Simulation summary

SiCl₂I₂ on Si-terminated C54-TiSi₂(111)
functional: detailed balance with unit sticking on rev-vdW-DF2
remark: this method missed its lab check on binding energies
common logarithm of the desorption rate coefficient k_des in s⁻¹ at 200 °C: 11.3
common logarithm of the desorption rate coefficient k_des in s⁻¹ at 300 °C: 12.3
common logarithm of the desorption rate coefficient k_des in s⁻¹ at 400 °C: 12.9

SiCl₃I* on mixed Ru/Si-terminated RuSi(110) (CsCl structure)
functional: detailed balance with unit sticking on rev-vdW-DF2
remark: this method missed its lab check on binding energies
common logarithm of the desorption rate coefficient k_des in s⁻¹ at 200 °C: 9.5
common logarithm of the desorption rate coefficient k_des in s⁻¹ at 300 °C: 10.7
common logarithm of the desorption rate coefficient k_des in s⁻¹ at 400 °C: 11.5

SiF₃I on Si-terminated Mo₃Si(110)
functional: detailed balance with unit sticking on optB88-vdW//rev-vdW-DF2
remark: the same calculation in rev-vdW-DF2 missed its lab check on binding energies
common logarithm of the desorption rate coefficient k_des in s⁻¹ at 200 °C: 10.9
common logarithm of the desorption rate coefficient k_des in s⁻¹ at 300 °C: 11.7
common logarithm of the desorption rate coefficient k_des in s⁻¹ at 400 °C: 12.2

HN(CH3)2 adsorbed on Si-terminated tetragonal MoSi2(112)
functional: detailed balance with unit sticking on optB88-vdW//rev-vdW-DF2
remark: the same calculation in rev-vdW-DF2 missed its lab check on binding energies
common logarithm of the desorption rate coefficient k_des in s⁻¹ at 200 °C: 2.9
common logarithm of the desorption rate coefficient k_des in s⁻¹ at 300 °C: 5.2
common logarithm of the desorption rate coefficient k_des in s⁻¹ at 400 °C: 6.9

Ni(CO)₄ adsorbed on the Ni/Si termination of NiSi(111)
functional: detailed balance with unit sticking on rev-vdW-DF2
remark: this method missed its lab check on binding energies; some starts fell apart, so it may be short-lived
common logarithm of the desorption rate coefficient k_des in s⁻¹ at 200 °C: 6.6
common logarithm of the desorption rate coefficient k_des in s⁻¹ at 300 °C: 8.7
common logarithm of the desorption rate coefficient k_des in s⁻¹ at 400 °C: 10.1

Al(C2H5)Cl2 adsorbed on Al-terminated RuAl(100)
functional: detailed balance with unit sticking on RPBE//rev-vdW-DF2
remark: the same calculation in rev-vdW-DF2 missed its lab check on binding energies
common logarithm of the desorption rate coefficient k_des in s⁻¹ at 200 °C: 4.9
common logarithm of the desorption rate coefficient k_des in s⁻¹ at 300 °C: 7.1
common logarithm of the desorption rate coefficient k_des in s⁻¹ at 400 °C: 8.7

CH3 adsorbed on Ru(10-15)
functional: detailed balance with unit sticking on RPBE//rev-vdW-DF2
remark: the same calculation in rev-vdW-DF2 missed its lab check on binding energies
common logarithm of the desorption rate coefficient k_des in s⁻¹ at 200 °C: -5.5
common logarithm of the desorption rate coefficient k_des in s⁻¹ at 300 °C: -1.7
common logarithm of the desorption rate coefficient k_des in s⁻¹ at 400 °C: 0.9

TiCl₄ adsorbed on the N/Ti termination of TiN(100)
functional: detailed balance with unit sticking on optB88-vdW//rev-vdW-DF2
remark: the same calculation in rev-vdW-DF2 missed its lab check on binding energies
common logarithm of the desorption rate coefficient k_des in s⁻¹ at 200 °C: -23.6
common logarithm of the desorption rate coefficient k_des in s⁻¹ at 300 °C: -16.4
common logarithm of the desorption rate coefficient k_des in s⁻¹ at 400 °C: -11.3